ErMn6Sn6 (P6/mmm) by r2SCAN meta-GGA → shear modulus of elasticity 50 GPa, Young's modulus E 119 GPa
magnesium orthogermanate (Fd-3m, No. 227) by r2SCAN meta-GGA → shear modulus of elasticity 109 GPa, Young's modulus E 271 GPa; vs measured: shear modulus 110 GPa (spinel, single crystal, 298 K)